Computed values

compound; system; theory; remark; molecular adsorption energy (negative if bound) [eV]
amorphous SiO2 with 4.1 OH per nm²; "MoF6 adsorbed on a full inhibitor layer of trimethoxy(propyl)silane (bound by Si(nPr)(OMe)3 + H* → SiC5H13O2* + CH4O; 2.8 per nm²), 1.45 nm² cell"; optB88-vdW//r2SCAN+rVV10; "not checked against measurements; one patch of a glass that a learned potential made; the slab has a lower form"; -0.38